Simulation summary

| Crystal | Theory | D-band centre of top-layer Cu relative to the Fermi level [eV] |
|---|---|---|
| Cu(100) under 1.5% of biaxial compression | r2SCAN+rVV10 | -2.54 |